Simulation summary

Crystal & Symmetry & Case & Functional & Remark & Hole mass (harmonic mean over directions) [m_e] \\
\hline
ytterbium niobate (YbNbO4) & I4_1/amd & - & HLE17 & 4f levels left out & 1.731 \\
CaLi4P2 (calcium lithium phosphide) & R-3m & - & PBEsol+D3(BJ) & - & 0.407 \\
β-acetonitrile (C2H3N) & - & - & GLLB-SC & - & 2.335 \\
C14H8Se2 & Pbca & at 2 GPa & N12 & - & 1.288 \\